Calculated properties

(01-11) trigonal K₃NaMo₂O₈ surface [No. 164] by r2SCAN+rVV10 → specific surface energy 0.41 J/m2
(10-10) hexagonal Dy₂PbN surface [No. 194] by r²SCAN → specific surface energy 1.04 J/m2
(310) orthorhombic FeCo₂Ni₃Pt₃ surface [No. 44] by r²SCAN → specific surface energy 1.91 J/m2
(0001) rhombohedral Sn₇Sb₂Te₂ surface [No. 166] by PBEsol → specific surface energy 0.38 J/m2
ZnBeSi2N4 [I-4], (110) surface by r²SCAN → specific surface energy 2.43 J/m2
(120) tetragonal AlTa₈IO₂₅ surface [No. 82] by r²SCAN → specific surface energy 1.13 J/m2
KFeS2 [C2/c], (130) surface by r²SCAN → specific surface energy 0.22 J/m2
(11-20) rhombohedral Si₁₃C₁₄P surface [No. 146] by r²SCAN → specific surface energy 3.23 J/m2
(10-13) hexagonal YZnSn surface [No. 194] by PBEsol → specific surface energy 1.22 J/m2
Pt2InAs [P-6m2], (10-10) surface by r2SCAN+rVV10 → specific surface energy 1.20 J/m2
(201) monoclinic MgAl₄Te₇ surface [No. 5] by r²SCAN → specific surface energy 0.39 J/m2
(21-30) covellite CuS surface by r²SCAN → specific surface energy 0.52 J/m2
(331) cubic LiTl₂GaF₆ surface [No. 225] by r²SCAN → specific surface energy 0.32 J/m2
(001) monoclinic LaFeGe₂O₇ surface [No. 14] by r2SCAN+U → specific surface energy 1.14 J/m2
Bi3Rh3O11 [Pmn21], (010) surface by r²SCAN → specific surface energy 0.93 J/m2
(001) PbCl2-type CaF₂ surface by r²SCAN → specific surface energy 0.66 J/m2 [expt.: CaF2 (Fm-3m): surface energy = 0.45 J/m² (experimental)]